Computed values

| Formula | Space group | System | Theory | Theoretical smallest direct gap [eV] | lab value |
|---|---|---|---|---|---|
| rock salt sodium fluoride | Fm3̄m, no. 225 | +1% biaxial strain parallel to (111) | PBE0@PBE | 8.921 | unstrained NaF (Fm-3m): band gap = 11.0 eV |
| LiH₂N | I4̄, no. 82 | - | vdW-DF-C09 | 3.412 | - |
| HfSiC₂ | R3m, no. 160 | under 9 GPa | HSE06@PBE | 2.079 | - |
| CdGa2S4 | Fd-3m | on the lattice of CdAl2S4 | B3LYP | 3.191 | unstrained CdGa2S4 (thiogallate, I-4): smallest direct gap = 3.25 eV (300 K, forbidden transition, optical) |